First-principles data

B3LYP-D4/C-PCM with 12 explicit outer waters predicts that the aqueous species Ir(C2H7NO)(H2O)4³⁺ (octahedral, singlet, ligand bound by 1 alcohol OH and 1 amine N, protonated at coordinated alcohol O; ligand, in any protonation state: ethanolamine) has a mean bond length from Ir to the ligand's alcohol OH of 2.056 Å, a mean bond length from Ir to the ligand's amine N of 2.060 Å, a mean bond length from Ir to water of 2.080 Å, a number of hydrogen bonds donated to the outer waters of 11 and a number of hydrogen bonds accepted from the outer waters of 2.